Calculated properties

vdW-DF2 run on ClF₃ adsorbed on bare θ-TaN(0001), ending in Ta, coverage 1.12 per nm², reacted: split into Cl (on Ta) and 3 × F (on Ta), 3 Cl-F bonds opened (remark: the same calculation in r2SCAN+rVV10 missed its lab check; the surface is metastable, as it has a lower form) finished: reactive adsorption energy from the gas (negative if exothermic) = -15.70 eV
PBEsol ΔSCF on r²SCAN+rVV10 geometries run on adsorbate-free Cu(111), Si atom (in ISi; bonded to I, and to 3 Cu of the surface) of reacted SiI4 (split into ISi (on Cu) and 3 × I (on Cu)), coverage 1.14 per nm² (remark: not checked against measurements; other products may be lower) finished: work-function-corrected Si 2p3/2 binding energy shift vs. Si with 4 bonded I neighbours in SiI₄ vapour (Φ of the adsorbate-free surface added) = -4.18 eV
scalar-relativistic r²SCAN run on isolated system of one neutral palladium atom and one neutral tin atom, lowest electronic state found, spin-unrestricted finished: ⟨S^2⟩ at 1.4 Å separation = 2.01, ⟨S^2⟩ at 1.5 Å separation = 2.01, ⟨S^2⟩ at 1.6 Å separation = 0.00, ⟨S^2⟩ at 1.8 Å separation = 0.00, ⟨S^2⟩ at 2 Å separation = 0.00, ⟨S^2⟩ at 2.2 Å separation = 0.00
r²SCAN run on amorphous indium gallium zinc oxide with an atomic ratio of In:Ga:Zn = 1:1:4, In atom (bonded to 4 O; to 5 O without the defect; 1.60 Å from the defect) at an O vacancy (charge +2; the missing O was bonded to 1 In and 3 Zn; nearest metals In at 1.6 Å, Zn at 2.5 Å, Zn at 2.5 Å, Zn at 2.7 Å and Ga at 3.0 Å) (remark: such values missed their lab check, which had only other elements; a learned potential made the glass) finished: ¹¹⁵In nuclear quadrupole coupling constant (C_Q) = 243 MHz, electric field gradient asymmetry parameter = 0.15
HSE06 ΔSCF on r²SCAN geometries run on amorphous In-Ga-Zn oxide (In:Ga:Zn = 1:3:2), In atom (with a share of the trapped electrons; neighbours O at 2.21, 2.28 and 2.37 Å; nearest metal Zn at 3.04 Å; 4.13 Å from the defect) at interstitial H (charge -1; as a hydroxyl; nearest metals Ga at 2.4 Å, Zn at 2.6 Å, In at 3.0 Å, Ga at 3.1 Å and Zn at 3.3 Å) (remark: not checked against measurements; a learned potential made the glass; metals trap two of the electrons, and in HSE06 such forms are almost never as stable as charge +1; includes a lasting rearrangement of the glass; without the cell's charged background, about 0.2 eV higher per unit of positive charge) finished: E_B(In 3d) − ⟨E_B(In 3d, defect-free film)⟩ = -0.42 eV
r²SCAN run on W substituting for In, with extra H, close to the interface of amorphous Al₂O₃ with bixbyite-type In₂O₃(001), 3.7 Å into the bixbyite In2O3 from interface 1 (remark: one site in one model; the passivant doesn't stay bonded at the defect; not checked against measurements) finished: ΔE_pass (vs. molecular H₂, E_F at bixbyite In₂O₃ midgap, negative if exothermic) = -0.35 eV
LDA run on rock-salt Al₀.₇₅Sc₀.₂₅N doped with 2.08 at.% La (cation basis), stress-free, one quasi-random Al35Sc12LaN48 cell (remark: the same calculation in r2SCAN+rVV10 missed its lab check) finished: total energy difference with respect to the wurtzite phase = 113.7 meV per formula unit
harmonic transition-state theory on r²SCAN+rVV10//rev-vdW-DF2 run on surface decomposition of CH₃C(CH)OH* to CH₃C(CH)O* + H* on the Si termination of NiSi₂(111) (remark: the same calculation in rev-vdW-DF2 missed its lab check on barriers) finished: log10 k_fwd (s⁻¹) at 200 °C = 5.0, log10 k_fwd (s⁻¹) at 300 °C = 6.2, log10 k_fwd (s⁻¹) at 400 °C = 7.1, 300 °C reverse rate constant per site at unit coverages, log10(k/s⁻¹) = -0.9